Computed values

crystal & symmetry & case & theory & result \\
\hline
BaSrTi2O6 & Fm-3m & +1% uniaxial strain along [110], other dimensions held & PET-OMAD-S (machine-learned potential) & elastic strain energy 1.225 meV atom⁻¹; σ (uniaxial, tension positive) 3.174 GPa \\
ordered W0.5Mo0.5Se2 & - & sheet, uniaxial strain εyy = +1.2%, y in-plane and ⊥ shortest lattice vector & Stillinger-Weber (force field) & elastic strain energy 1.585 meV atom⁻¹; uniaxial membrane stress (negative in compression) 1.348 N/m \\
4H-Ag & P63/mmc & +6.75% shear strain between [1-100] and [0001] & EAM (force field) & elastic strain energy 5.546 meV atom⁻¹; shear stress 1.465 GPa \\
cubic SrTiO3 & Pm-3m & under uniaxial strain of -1.2% in the [110] direction & rigid-ion Morse (force field) & elastic strain energy 1.417 meV atom⁻¹; σ (uniaxial, tension positive) -3.158 GPa \\
NbP & I41md & +1% biaxial strain in the (001) plane, other dimensions held & DFT (PBEsol) & elastic strain energy 4.403 meV atom⁻¹; average of the two in-plane principal stresses (tension taken as positive) 4.869 GPa \\
ordered Si0.5Ge0.25Sn0.25 & R3m & +1.5% shear, axes [11-20] and [0001] & GFN1-xTB (tight binding) & elastic strain energy 0.453 meV atom⁻¹; shear stress 0.384 GPa \\
monoclinic LiBO2 & - & under uniaxial strain of -0.75% in the [001] direction & DFT (PBEsol) & elastic strain energy 0.181 meV atom⁻¹; σ (uniaxial, tension positive) -0.301 GPa \\
B2AsSb & R3m & under uniaxial strain of -2% in the [0001] direction & optB88-vdW & elastic strain energy 5.485 meV atom⁻¹; σ (uniaxial, tension positive) -5.405 GPa \\
karrooite (MgTi2O5) & Cmcm & -2% biaxial strain in the (100) plane & DFT (PBEsol) & elastic strain energy 7.569 meV atom⁻¹; average of the two in-plane principal stresses (tension taken as positive) -5.396 GPa \\
ordered In0.875Ga0.125 & Cmmm & uniaxial [100] strain of +1.5%, laterally clamped & PET-OMat-S (machine-learned potential) & elastic strain energy 0.963 meV atom⁻¹; σ (uniaxial, tension positive) 0.767 GPa \\
ordered Cd0.5Zn0.5O & Cm & (001) in-plane biaxial strain of -0.75% & CHGNet 0.3.0 (machine-learned potential) & elastic strain energy 0.566 meV atom⁻¹; average of the two in-plane principal stresses (tension taken as positive) -0.823 GPa \\
ordered Cd0.75Hg0.25Te & Pm & uniaxial [010] strain of +3%, laterally clamped & SevenNet-0 (machine-learned potential) & elastic strain energy 4.666 meV atom⁻¹; σ (uniaxial, tension positive) 1.325 GPa \\
half-Heusler HfNiSn & F-43m & under uniaxial strain of -4.5% in the [111] direction & DFT-LDA & elastic strain energy 25.53 meV atom⁻¹; σ (uniaxial, tension positive) -9.932 GPa \\
ordered Sn0.25Si0.75C & P3m1 & (0001) in-plane biaxial strain of +2.25% & PET-MAD-S 1.6 (machine-learned potential) & elastic strain energy 17.43 meV atom⁻¹; average of the two in-plane principal stresses (tension taken as positive) 10.22 GPa \\
Sr2HfRuO6 & P4/mcc & (001) in-plane biaxial strain of +2.4% & MACE-MPA-0 (machine-learned potential) & elastic strain energy 11.78 meV atom⁻¹; average of the two in-plane principal stresses (tension taken as positive) 5.751 GPa \\
B4 MgO & - & under uniaxial strain of +1.6% in the [0001] direction & r2SCAN meta-GGA & elastic strain energy 0.631 meV atom⁻¹; σ (uniaxial, tension positive) 1.185 GPa \\